orthorhombic BaNiCuAl₅ intermetallic [Imm2] by DFT-r2SCAN → Re εr at 633 nm wavelength 2.6, imaginary dielectric function ε2(633 nm) 24
FeRhPd2 [P4mm] by DFT-r2SCAN → m(Fe) 3.39 Bohr magnetons, m(Rh) 0.95 Bohr magnetons
cubic NaSbF₆ [Fm-3m] by DFT-HSE06 → computed Eg (direct) 7.71 eV, computed band gap with SOC 7.70 eV, computed spin-orbit-corrected direct band-gap energy 7.70 eV
orthorhombic Y₃Rh₃Ga₈ intermetallic [Immm] by DFT-r2SCAN → density of states at the Fermi level 0.51 per eV per atom
trigonal nickel titanium tungsten oxide (NiTiWO₆) [P-31c] by r2SCAN+U → energy offset ΔE to the next same-spin valence band 0.04 eV
BaGa2O4 [Cc] by DFT-r2SCAN → elastic tensor component C44 37.0 GPa, elastic tensor component C55 40.8 GPa, elastic tensor component C66 23.4 GPa, elastic tensor component C15 -12.1 GPa, elastic tensor component C25 -5.6 GPa, elastic tensor component C35 -8.9 GPa
Co2In9 [P21/c] by DFT-r2SCAN → density of states at the Fermi level 0.36 per eV per atom
tetragonal TiRh₆Al intermetallic [P4/mmm] by DFT-r2SCAN → Re εr at 633 nm wavelength -9.9, imaginary dielectric function ε2(633 nm) 40
trigonal actinium palladium tantalum oxide (AcPdTaO₆) [P-31c] by DFT-r2SCAN → me* 3.60 mₑ
orthorhombic rubidium magnesium hydride (Rb₂MgH₄) [Pnma] by DFT-r2SCAN → energy spacing of the two uppermost valence bands 0.00 eV
orthorhombic Ti₂Sn intermetallic [Cmcm] by DFT-r2SCAN → ε2 at 3 eV excluding the intraband (Drude) term 14, ε2 at 5 eV excluding the intraband (Drude) term 9.9
triclinic ZnInGaSeS₃ [P1] by DFT-HSE06 → computed Eg (direct) 2.75 eV, computed band gap with SOC 2.71 eV
monoclinic Ca₂Pd₂Ga intermetallic [C2/c] by DFT-r2SCAN → palladium 4d occupation number per atom 9.5, barycentre of the filled part of the Pd 4d band referenced to the Fermi energy -3.18 eV, gallium 4s occupation number per atom 1.5, barycentre of the filled part of the Ga 4s band referenced to the Fermi energy -6.22 eV, gallium 4p occupation number per atom 2.7, barycentre of the filled part of the Ga 4p band referenced to the Fermi energy -2.33 eV
tetragonal MnAg₂Au intermetallic [I-4m2] by DFT-r2SCAN → density of states at the Fermi energy including spin-orbit interaction 0.34 per eV per atom
Na5Ni2(CO3)2(PO4)2 [Pm] by r2SCAN+U → dNN(C–O) 1.24 Å, dNN(P–O) 1.52 Å, dNN(Ni–O) 1.93 Å, dNN(Na–O) 2.28 Å
cubic Sr₃Rh₄Ga₄ intermetallic [I-43m] by DFT-r2SCAN → elastic tensor component C11 145 GPa, elastic tensor component C12 65.4 GPa, elastic tensor component C44 35.0 GPa